Calculated properties

compound	system	functional	remark	²⁹Si isotropic hyperfine coupling constant [MHz]	²⁹Si anisotropic hyperfine parameter b (with A∥ = a + 2b) [MHz]
4H-silicon carbide	vanadium on the Si site adjacent to Cl on the C site, 4H polytype, charge 0, spin 1, on the quasi-cubic site of C and the quasi-cubic site of Si, about Cs symmetry, nucleus: Si with 4 C at 1.84 to 1.93 Å, 2.7 Å from the atom with the most spin, mean of 2 alike	PBEsol on HSE06 geometries	the isotropic part lacks core polarization	-21.2	-0.77